{"compound": "GaN(0001)-(2×2):H with N adatoms", "system": "neutral O atom on N's site, 1.05 nm² slab cell", "method": "r2SCAN+rVV10", "remark": "includes a rearrangement of the surface; the polar slab has an unscreened field", "mean length of the O atom's bonds to the host (in an adatom's place) [Å]": 2.09}